First-principles data

Formula & Symmetry & Case & Theory & Remark & Result \\
\hline
GeTe & R3m & polar rhombohedral structure, in uniaxial strain normal to (0001), lateral lattice held & DFT (r2SCAN) & not checked against measurements; the functionals may not fail in the same way & ideal strength with lateral strains fixed at zero (first peak in true stress) 1.71 GPa; nominal tensile strain at the stress maximum 13.5 %; ideal-strength-to-longitudinal-modulus ratio (σ$_{ideal}$/M) 0.056 \\
Al$_{3}$Sc & Pm$\bar{3}$m & L12 structure, uniaxial-strain loading normal to (110) (transverse strains zero) & DFT (PBEsol) & not checked against measurements; in r2SCAN an instability sets in before the peak & ideal strength with lateral strains fixed at zero (first peak in true stress) 15.5 GPa; nominal tensile strain at the stress maximum 36 % \\